{"compound": "Si(100)-(2×1), with one Cl on each dimer atom", "system": "etch step (*Ge)2(*GeCl)SiCl + HCl(g) → (*Ge)(*GeCl)SiCl2 + *GeH (HCl breaking the Si-Ge back bond; Ge in place of three of the site's Si neighbours), 1.18 nm² cell", "method": "transition-state theory on RPBE//r2SCAN+rVV10", "remark": "r2SCAN+rVV10 missed its lab check on barriers; a higher saddle may lie on the way", "common logarithm of the rate in s⁻¹ per empty site for crossing the barrier from the gas at 1 Torr and 25 °C": -36.2, "common logarithm of the rate in s⁻¹ per empty site for crossing the barrier from the gas at 1 Torr and 250 °C": -19.4, "common logarithm of the rate in s⁻¹ per empty site for crossing the barrier from the gas at 1 Torr and 600 °C": -10.4}
{"compound": "acetone adsorbed on amorphous SiO2 with 4.1 OH per nm²", "system": "coverage 0.69 per nm², reacted: its O on 1 Si, 1 of its C on 1 O, inserted into a surface bond, and in the surface 1 Si-O bond opened", "method": "rev-vdW-DF2//r2SCAN+rVV10", "remark": "the same calculation in r2SCAN+rVV10 missed its lab check; one small patch, and a learned potential made the glass; the surface is metastable, as it has a lower form; other products may be lower", "E_ads for reactive adsorption from the gas phase (negative if exothermic) [eV]": -1.12}